DFT results

PET-OMAD-S (machine-learned potential) predicts that Mo$_5$Nb$_2$V in #139 has an elastic constant C44 of 54.25 GPa, a Poisson's ratio (Hill average) of 0.353, a longitudinal speed of sound in a polycrystal of 5.745 km/s, a transverse speed of sound in a polycrystal of 2.734 km/s and an elastic Debye temperature of 367.1 K.